Within DFT-r2SCAN, missing O atom near the interface of amorphous Al2O3 with amorphous InGaZn4O7 (mixed Ga/In/Zn coordination (1/1/1), 6.7 Å inside a-InGaZn4O7 from interface 2) (remark: one site in one model; a metastable level in HSE06; the glass itself may hold the carrier; not converged with the cell's size; a lower structure may be missing; the same calculation in HSE06 missed its lab check) is found to have a +2/+1 trap level above the valence band edge of amorphous InGaZn4O7 of 1.16 eV.

Within TASK, missing O atom near the interface of amorphous HfO2 with amorphous InGaZn4O7 (0.6 Å into the a-InGaZn4O7 from interface 1) (remark: one site in one model; a metastable level in HSE06; the glass itself may hold the carrier; the same calculation in HSE06 missed its lab check) is found to have a +1/0 trap level above the valence band edge of amorphous InGaZn4O7 of 1.59 eV.